Simulation summary

Sr2SnBr8 (C2/m) / PET-MAD-S 1.6+D3(BJ) (machine-learned potential) / formation energy -1.8 eV per atom